- Cu₃V₂O₉(O₂) (space group C2/m): hybrid DFT (HSE06) theoretical least direct gap 1.52 eV
- RaWF6 (space group C2/m): hybrid DFT (HSE06) theoretical least direct gap 2.25 eV